Computed values

Compound  Space group  System  Functional  Remark  Result
ordered In$_{0.375}$Ga$_{0.25}$Al$_{0.375}$P  Pm, monoclinic  -  DFT-PBEsol  -  formation energy -0.4 eV per atom
Co$_3$Ni$_3$Cu(10$\bar{1}$0) surface  P6$_3$/m, hexagonal  11.3 Å film  mBEEF  -  work function 4.4 eV
W$_7$Mo$_5$  C2/m, monoclinic  -  DFT-PBEsol  without LO-TO splitting  highest zone-center phonon 268 cm⁻¹
ScSiSe$_3$  -  Ge$_\text{Si}$ in a sheet, 1 in 8  DFT (r2SCAN)  -  computed widest gap near the Fermi level 1.629 eV; computed gap between filled and empty levels 1.629 eV